Simulation summary

orthorhombic AlZr [Cmcm, orthorhombic], carbon interstitial next to a zirconium vacancy, in a hole beside the vacant site; DFT (r2SCAN) (remark: not checked against measurements); formation energy relative to that of another arrangement of the same pair -0.70 eV; formation energy relative to the most stable C site in the extreme Zr-rich limit, where a native defect has zero formation energy 3.45 eV; formation energy relative to the most stable C site in the extreme Al-rich limit, where a native defect has zero formation energy 2.11 eV; defect formation energy relative to the lowest-energy C site, with chemical potentials halfway between their extremes 2.78 eV